crystal & symmetry & system & method & theoretical E_gap [eV] \\
\hline
ordered PbHf0.5Zr0.5O3 & I4mm, #107 & at 5 GPa & HSE06 hybrid DFT & 3.22 \\